Computed values

Task: estimate the DFT-r2SCAN result for the complex formed by H at an interstitial site and an O self-interstitial in alpha-alumina (space group R-3c, No. 167) (remark: the host may rearrange around H_i–O_i(-3)).
Answer: (-1/-3) defect level above the top of the valence band 5.69 eV

Q: What does DFT-r2SCAN give for the complex formed by a F-for-C substitution and a N-for-C substitution in 4H-silicon carbide?
A: The (+2/0) defect level above the top of the valence band is 1.79 eV and the (0/-1) defect level above the top of the valence band is 2.53 eV.

Task: estimate the DFT-HSE06 result for a Si-for-B substitution in zincblende boron phosphide (remark: further charges may be stable).
Answer: (+1/0) defect level above the top of the valence band 1.91 eV and (+1/0) defect level below the bottom of the conduction band 0.06 eV

Q: What does r2SCAN with HSE06 band edges give for an O monovacancy in orthorhombic aluminum molybdate (Wyckoff position 8d at (0.24, 0.18, 0.49))?
A: The (+2/+1) defect level above the top of the valence band is 2.69 eV, the (+2/+1) defect level below the bottom of the conduction band is 2.60 eV, the (+1/0) defect level above the top of the valence band is 4.30 eV and the (+1/0) defect level below the bottom of the conduction band is 0.98 eV.